We ran MACE-MPA-0 (machine-learned potential) on Sc₄BBr₃Cl₂ in C2/m and found that its G_VRH is 20.47 GPa, its VRH-averaged elastic modulus E is 49.54 GPa, its Voigt-Reuss-Hill Poisson ratio ν_VRH is 0.210, its polycrystalline P-wave velocity is 3.927 km/s, its polycrystalline transverse sound velocity is 2.379 km/s and its θD from the mean sound velocity is 275.2 K.
We ran PET-OMat-S (machine-learned potential) on Nb2V3Fe in P63/mmc and found that its G_VRH is 70.35 GPa, its VRH-averaged elastic modulus E is 187.3 GPa, its C11 is 272.0 GPa, its C12 is 126.5 GPa, its C13 is 148.0 GPa and its C33 is 281.9 GPa.
When Cu2ZrTeS2 in C2/m is calculated with PET-OMAD-S (machine-learned potential), the G_VRH is 22.09 GPa, the VRH-averaged elastic modulus E is 57.94 GPa, the frequency of the highest optical mode at Γ in the computed cell is 354.3 1/cm, the alloy formation enthalpy from the C2/m parent compounds Cu₂ZrTe₃ and Cu₂ZrS₃ is 23.34 meV/atom, the Voigt-Reuss-Hill Poisson ratio ν_VRH is 0.312 and the polycrystalline P-wave velocity is 3.741 km/s.
When Ni₅Ti in Cmmm is calculated with SevenNet-0 (machine-learned potential), the G_VRH is 71.34 GPa, the VRH-averaged elastic modulus E is 192.1 GPa, the Voigt-Reuss-Hill Poisson ratio ν_VRH is 0.346, the polycrystalline P-wave velocity is 6.017 km/s, the polycrystalline transverse sound velocity is 2.917 km/s and the θD from the mean sound velocity is 435.3 K.
When VK₂Cl₃F in Immm is calculated with PET-OMat-S+D3(BJ) (machine-learned potential) (remark: not the ground state), the G_VRH is 15.51 GPa, the VRH-averaged elastic modulus E is 40.08 GPa, the Voigt-Reuss-Hill Poisson ratio ν_VRH is 0.292, the polycrystalline P-wave velocity is 4.549 km/s, the polycrystalline transverse sound velocity is 2.467 km/s and the θD from the mean sound velocity is 285.4 K.
We ran PET-OMat-S (machine-learned potential) on GaCo₃Sc₂ in P6₃/mmc (remark: doubtful: it relaxed to a cell whose proportions differ from the given one's by over 8%) and found that its G_VRH is 42.27 GPa, its VRH-averaged elastic modulus E is 114.0 GPa, its C11 is 203.1 GPa, its C12 is 91.86 GPa, its C13 is 90.53 GPa and its C33 is 179.1 GPa.
When Pd₃Mn₂ in I4/mmm is calculated with MACE-MPA-0 (machine-learned potential) (remark: not the ground state), the G_VRH is 33.49 GPa, the VRH-averaged elastic modulus E is 93.28 GPa, the C11 is 162.1 GPa, the C12 is 128.2 GPa, the C13 is 142.9 GPa and the C33 is 151.4 GPa.
We ran PET-OMAD-S (machine-learned potential) on ScInS2 in R-3m and found that its G_VRH is 29.18 GPa, its VRH-averaged elastic modulus E is 73.78 GPa, its C11 is 93.75 GPa, its C12 is 24.37 GPa, its C13 is 32.56 GPa and its C33 is 104.8 GPa.
We ran PET-OMat-S+D3(BJ) (machine-learned potential) on TiBrCl in Cm and found that its G_VRH is 19.38 GPa, its VRH-averaged elastic modulus E is 48.61 GPa, its frequency of the highest optical mode at Γ in the computed cell is 365.4 1/cm, its alloy formation enthalpy from the R3m parent compounds TiCl₂ and TiBr₂ is 4.668 meV/atom and its Voigt-Reuss-Hill Poisson ratio ν_VRH is 0.254.
We ran PET-OMAD-S (machine-learned potential) on ordered Cs₀.₅K₀.₅AlTe₂ in C2 and found that its G_VRH is 4.98 GPa, its VRH-averaged elastic modulus E is 13.20 GPa, its frequency of the highest optical mode at Γ in the computed cell is 348.0 1/cm, its Voigt-Reuss-Hill Poisson ratio ν_VRH is 0.324, its polycrystalline P-wave velocity is 2.172 km/s and its polycrystalline transverse sound velocity is 1.109 km/s.
We ran PET-MAD-S 1.6 (machine-learned potential) on Mg2B in P-3m1 and found that its G_VRH is 35.11 GPa, its VRH-averaged elastic modulus E is 88.23 GPa, its C11 is 155.8 GPa, its C12 is 30.76 GPa, its C13 is 20.13 GPa and its C33 is 102.9 GPa.
We ran MACE-MPA-0 (machine-learned potential) on In₂ZnRh₄Fe in P4/mmm and found that its G_VRH is 56.44 GPa, its VRH-averaged elastic modulus E is 151.8 GPa, its C11 is 261.2 GPa, its C12 is 82.90 GPa, its C13 is 144.2 GPa and its C33 is 199.2 GPa.
We ran DFT-PBEsol on AlMo₂TiC₂ in P6₃/mmc and found that its G_VRH is 141.2 GPa, its VRH-averaged elastic modulus E is 353.0 GPa, its C11 is 412.1 GPa, its C12 is 157.5 GPa, its C13 is 144.7 GPa and its C33 is 396.3 GPa.
We ran PET-OMat-S (machine-learned potential) on Ni₅PdCo in R3m and found that its G_VRH is 86.00 GPa, its VRH-averaged elastic modulus E is 225.1 GPa, its C11 is 336.8 GPa, its C12 is 139.5 GPa, its C13 is 114.5 GPa and its C33 is 355.8 GPa.
When LaZn2GeC in Cmcm is calculated with PET-OMAD-S (machine-learned potential), the G_VRH is 39.12 GPa, the VRH-averaged elastic modulus E is 102.4 GPa, the frequency of the highest optical mode at Γ in the computed cell is 708.1 1/cm, the Voigt-Reuss-Hill Poisson ratio ν_VRH is 0.309, the polycrystalline P-wave velocity is 4.521 km/s and the polycrystalline transverse sound velocity is 2.378 km/s.
When AuNbTa₄ in Amm2 is calculated with SevenNet-l3i5 (machine-learned potential), the G_VRH is 24.62 GPa, the VRH-averaged elastic modulus E is 70.82 GPa, the frequency of the highest optical mode at Γ in the computed cell is 160.8 1/cm, the alloy formation enthalpy from the Cmmm parent compounds Nb₅Au and Ta₅Au is 0.531 meV/atom, the Voigt-Reuss-Hill Poisson ratio ν_VRH is 0.438 and the polycrystalline P-wave velocity is 3.815 km/s.
When RaFAt in P4/nmm is calculated with PET-MAD-S 1.6 (machine-learned potential), the G_VRH is 10.35 GPa, the VRH-averaged elastic modulus E is 26.99 GPa, the C11 is 43.68 GPa, the C12 is 17.29 GPa, the C13 is 16.00 GPa and the C33 is 27.01 GPa.
When Sr2Mg2ZnCu3Si4 in Cm is calculated with PET-OMat-S (machine-learned potential), the G_VRH is 38.59 GPa, the VRH-averaged elastic modulus E is 96.66 GPa, the frequency of the highest optical mode at Γ in the computed cell is 304.8 1/cm, the alloy formation enthalpy from the P3̄m1 parent compounds SrMgZn₂Si₂ and SrMgCu₂Si₂ is 3.008 meV/atom, the Voigt-Reuss-Hill Poisson ratio ν_VRH is 0.253 and the polycrystalline P-wave velocity is 5.182 km/s.
We ran MACE-MPA-0 (machine-learned potential) on SnLa in P2₁/m and found that its G_VRH is 24.61 GPa, its VRH-averaged elastic modulus E is 64.09 GPa, its Voigt-Reuss-Hill Poisson ratio ν_VRH is 0.302, its polycrystalline P-wave velocity is 3.614 km/s, its polycrystalline transverse sound velocity is 1.924 km/s and its θD from the mean sound velocity is 201.2 K.
We ran MACE-MPA-0 (machine-learned potential) on Co₆Ti₇ in R3̄m and found that its G_VRH is 54.32 GPa, its VRH-averaged elastic modulus E is 145.3 GPa, its C11 is 249.5 GPa, its C12 is 99.85 GPa, its C13 is 107.1 GPa and its C33 is 219.0 GPa.
When SrIn2P2 in R-3m is calculated with PET-OMAD-S (machine-learned potential), the G_VRH is 36.39 GPa, the VRH-averaged elastic modulus E is 89.07 GPa, the C11 is 109.0 GPa, the C12 is 25.13 GPa, the C13 is 29.20 GPa and the C33 is 98.82 GPa.
When CsGeSbBr₆ in P312 is calculated with DFT-PBEsol, the G_VRH is 3.66 GPa, the VRH-averaged elastic modulus E is 9.97 GPa, the C11 is 20.17 GPa, the C12 is 12.39 GPa and the C13 is 9.13 GPa.
We ran PET-OMat-S (machine-learned potential) on BiPdBaSb in Cmcm and found that its G_VRH is 17.56 GPa, its VRH-averaged elastic modulus E is 47.03 GPa, its Voigt-Reuss-Hill Poisson ratio ν_VRH is 0.339, its polycrystalline P-wave velocity is 3.033 km/s, its polycrystalline transverse sound velocity is 1.496 km/s and its θD from the mean sound velocity is 160.2 K.
We ran MACE-MPA-0 (machine-learned potential) on Ni5Cu2Au2 in Immm and found that its G_VRH is 58.83 GPa, its VRH-averaged elastic modulus E is 156.9 GPa, its frequency of the highest optical mode at Γ in the computed cell is 224.9 1/cm, its alloy formation enthalpy from the I4/mmm parent compounds Ni₅Cu₄ and Ni₅Au₄ is -3.318 meV/atom, its Voigt-Reuss-Hill Poisson ratio ν_VRH is 0.334 and its polycrystalline P-wave velocity is 4.469 km/s.
We ran DFT-PBEsol on CdZnSiO4 in P2/m and found that its G_VRH is 68.68 GPa, its VRH-averaged elastic modulus E is 184.4 GPa, its Voigt-Reuss-Hill Poisson ratio ν_VRH is 0.342, its polycrystalline P-wave velocity is 6.689 km/s, its polycrystalline transverse sound velocity is 3.276 km/s and its θD from the mean sound velocity is 508.4 K.
We ran PET-OMAD-S+D3(BJ) (machine-learned potential) on BiSbSeTe₂ in P2/m and found that its G_VRH is 20.94 GPa, its VRH-averaged elastic modulus E is 54.48 GPa, its frequency of the highest optical mode at Γ in the computed cell is 164.4 1/cm, its alloy formation enthalpy from the R3̄m parent compounds Sb₂SeTe₂ and Bi₂SeTe₂ is -0.258 meV/atom and its Voigt-Reuss-Hill Poisson ratio ν_VRH is 0.301.
When Sc₆P₃Sb₂Bi in C2/m is calculated with PET-MAD-S 1.6 (machine-learned potential), the G_VRH is 54.07 GPa, the VRH-averaged elastic modulus E is 131.9 GPa, the frequency of the highest optical mode at Γ in the computed cell is 299.5 1/cm, the Voigt-Reuss-Hill Poisson ratio ν_VRH is 0.220, the polycrystalline P-wave velocity is 5.438 km/s and the polycrystalline transverse sound velocity is 3.257 km/s.
When RhIr₃Sr₂ in R3̄m is calculated with PET-MAD-S 1.6 (machine-learned potential), the G_VRH is 47.40 GPa, the VRH-averaged elastic modulus E is 127.8 GPa, the C11 is 205.3 GPa, the C12 is 130.9 GPa, the C13 is 92.62 GPa and the C33 is 223.6 GPa.
When AuAg₂K₃As₂ in C2/m is calculated with PET-OMat-S (machine-learned potential), the G_VRH is 8.75 GPa, the VRH-averaged elastic modulus E is 23.13 GPa, the frequency of the highest optical mode at Γ in the computed cell is 222.3 1/cm, the alloy formation enthalpy from the R3̄m parent compounds K₃Au₃As₂ and K₃Ag₃As₂ is -6.803 meV/atom, the Voigt-Reuss-Hill Poisson ratio ν_VRH is 0.322 and the polycrystalline P-wave velocity is 2.613 km/s.
We ran PET-OMAD-S (machine-learned potential) on Ir₄VNb₃ in I4/mmm and found that its G_VRH is 100.2 GPa, its VRH-averaged elastic modulus E is 266.9 GPa, its frequency of the highest optical mode at Γ in the computed cell is 246.8 1/cm, its alloy formation enthalpy from the P4/mmm parent compounds NbIr and VIr is 23.50 meV/atom, its Voigt-Reuss-Hill Poisson ratio ν_VRH is 0.332 and its polycrystalline P-wave velocity is 5.131 km/s.
When YSiO in R3̄m is calculated with MACE-MPA-0 (machine-learned potential), the G_VRH is 56.20 GPa, the VRH-averaged elastic modulus E is 141.9 GPa, the C11 is 181.7 GPa, the C12 is 79.66 GPa, the C13 is 48.78 GPa and the C33 is 181.6 GPa.
When ZnSnPSb in Cc is calculated with PET-OMat-S (machine-learned potential), the G_VRH is 27.99 GPa, the VRH-averaged elastic modulus E is 70.53 GPa, the Voigt-Reuss-Hill Poisson ratio ν_VRH is 0.260, the polycrystalline P-wave velocity is 4.125 km/s, the polycrystalline transverse sound velocity is 2.349 km/s and the θD from the mean sound velocity is 257.3 K.